First-principles data

Cr2I2ClBr3, isolated sheet | HSE06 hybrid DFT (remark: doubtful) | E_vac − E_VBM 7.21 eV